{"compound": "NdLa3Te4Cl4", "space_group": "P-1", "method": "PBEsol", "net moment [μB per atom]": 0.25}
{"compound": "SnMnS3", "space_group": "P2_1/m", "system": "in the ferromagnetic phase", "method": "r2SCAN+rVV10", "net moment [μB per atom]": 0.91}
{"compound": "NiLaO2", "space_group": "R-3m", "system": "lattice fixed to that of GdNiO2", "method": "HSE06", "net moment [μB per atom]": 0.25}
{"compound": "V3Se2Te4", "space_group": "P3m1", "system": "in the ferromagnetic phase", "method": "LDA", "net moment [μB per atom]": 0.26}
{"compound": "Ni4Pt4Fe", "space_group": "I4/mmm", "system": "under uniaxial strain of -0.8% in the [100] direction", "method": "vdW-DF2", "net moment [μB per atom]": 0.72}
{"compound": "HoNaO2", "space_group": "R-3m", "method": "TASK", "net moment [μB per atom]": 1.00}
{"compound": "VOI", "space_group": "P2/c", "method": "r2SCAN+rVV10", "net moment [μB per atom]": 0.00}
{"compound": "CoGaF6", "space_group": "R-3", "method": "v2-sregTM", "net moment [μB per atom]": 0.50}
{"compound": "HfPdNiGa", "space_group": "F-43m", "system": "on the lattice of TiPdNiGa", "method": "WC", "net moment [μB per atom]": 0.00}
{"compound": "GaCo2Zr Heusler alloy", "system": "under biaxial strain of +2% in the (001) plane, other dimensions fixed", "method": "LDA", "net moment [μB per atom]": 0.21}
{"compound": "MnRuIrMgC", "space_group": "Pmmm", "method": "OFR2", "remark": "not the ground state", "net moment [μB per atom]": 0.68}
{"compound": "uranium diantimonide (USb2)", "space_group": "P4/nmm", "method": "PBEsol+SOC", "remark": "not the ground state", "net moment [μB per atom]": 0.45}
{"compound": "TlNiAlF6", "space_group": "P312", "system": "+3.6% biaxial strain in the (0001) plane, other dimensions held", "method": "PBEsol", "net moment [μB per atom]": 0.22}
{"compound": "Pt5CoFe", "space_group": "R3m", "system": "under uniaxial strain of +0.5% in the [0001] direction", "method": "PBEsol", "net moment [μB per atom]": 0.89}
{"compound": "CoAlF6", "space_group": "R-3", "method": "optB88-vdW", "net moment [μB per atom]": 0.50}
{"compound": "NpIr2Si2", "space_group": "P4/nmm", "system": "+2.25% uniaxial strain along [001]", "method": "vdW-DF-cx", "remark": "not the ground state", "net moment [μB per atom]": 0.68}
{"compound": "FeRuBi2O6", "space_group": "P4/mmm", "system": "under 10 GPa", "method": "PBEsol", "net moment [μB per atom]": 0.51}
{"compound": "U3ReO12", "space_group": "Im-3m", "system": "+1.5% biaxial strain in the (110) plane", "method": "HSE06", "net moment [μB per atom]": 0.06}
{"compound": "FeCuBa2O3S", "space_group": "P4/nmm", "method": "mBEEF", "net moment [μB per atom]": 0.62}
{"compound": "PuNTe", "space_group": "P4/nmm", "system": "under biaxial strain of +3% in the (001) plane, other dimensions fixed", "method": "PBEsol", "net moment [μB per atom]": 1.17}
{"compound": "Ni2Pt2Co3Fe3", "space_group": "Pm", "method": "mBEEF", "net moment [μB per atom]": 1.67}
{"compound": "cesium hexafluoromanganate(IV) (Cs2MnF6)", "space_group": "P-3m1", "system": "-2% isotropic strain within the (0001) plane", "method": "r²SCAN", "net moment [μB per atom]": 0.33}
{"compound": "Np2Rh2Sn", "space_group": "P4/mbm", "method": "HSE06", "net moment [μB per atom]": 1.49}
{"compound": "Co7Ni", "space_group": "Fm-3m", "method": "revTPSS", "net moment [μB per atom]": 1.58}